Calculated properties

## GeH4 adsorbed at the bare (100) facet of MgO, non-dissociative adsorption, θ = 0.71 nm⁻²
r²SCAN+rVV10 results
remark: not checked against measurements
adsorption energy (negative if bound): -0.30 eV

## the gas-phase dissociation HfCl3(NHtBu)⁺ → HfCl2(NHtBu)⁺ (rearranged) + Cl
ωB97M-V//ωB97X-D3(BJ) results
remark: not checked against measurements
dissociation energy at 0 K: 2.94 eV

## N2H4* → NH2NH* + H* on Mo(110) precovered with 10.7 O/nm², 1.12 nm² surface supercell
harmonic transition-state theory on optB88-vdW//rev-vdW-DF2 results
remark: the same calculation in rev-vdW-DF2 missed its lab check on clean surfaces' barriers; the layer has a lower arrangement that the search missed; the barrier may be too high, as the path starts above the reactants' lowest state; any barrier to entering the layer is left out
log10 of the reaction probability per collision from the gas (300 °C, if the layer doesn't block it): 0.0

## bare rutile TiO2(110), ordered monolayer of the phosphonic acid C8H19O3P (R-PO(OH)2 → RPO3H* + H*, R = octyl, H* on a surface anion), 3.49 molecules per nm², 2 per cell
rev-vdW-DF2 results
remark: not checked against measurements; sensitive to the slab's thickness; protons moved, so the layer isn't quite the equation's product
reaction energy per molecule (from the uncoated surface and the gas, negative if favourable): -2.93 eV
reaction energy per area (from the uncoated surface and the gas, negative if favourable): -10.2 eV/nm²